Computed values

We ran PBEsol on Si: silicon with 1 B and 2 P added, and 2 Si removed, in charge state +1, structure 8a707e and found that its energy from the start is -1.56 eV.